DFT results

K2NiF4-type ZrBa$_{2}$O$_{4}$, neutral Ba vacancy, Ba-rich; r²SCAN; energy of formation: 8.51 eV
MoCa$_{3}$O$_{6}$ (space group P2$_{1}$/c), neutral Ca vacancy, Wyckoff position 4e at (0.23, 0.06, 0.74), Ca-rich limit; r²SCAN; energy of formation: 8.48 eV
CaP (space group P$\bar{6}$2m), neutral P vacancy, Wyckoff site 4h, x = 1/3, y = 2/3, z = 0.2, P-rich growth; r²SCAN; energy of formation: 2.34 eV
Ta$_{3}$S$_{5}$ (space group P1), neutral S vacancy, Wyckoff position 1a at (0.9, 0.55, 0.3), S-rich limit; r²SCAN; energy of formation: 3.28 eV